Computed values

(111) CuGaAlO4 surface [#91] by r²SCAN+U → surface formation energy 1.5 J/m²
Sb4Te7 [#166] by r²SCAN+D4 → shear modulus of elasticity 11 GPa, E 28 GPa
CuBS2 [I-42d] by the study of doping limits (r²SCAN, against HSE06's band edges) → p-type doping limit above the VBM -0.77 eV, EC − EF at the n-type doping limit 1.50 eV
Be3Al4As4Te3 [#173] by hybrid DFT (HSE06) → mean atomic volume 23 Å³/atom